Compound, Symmetry, System, Functional, Energy relative to the P3 order [meV/atom]
trigonal GeSi3O8, P312, P312 order with 38% unlike pairs, rigid-ion Morse (force field), -0.895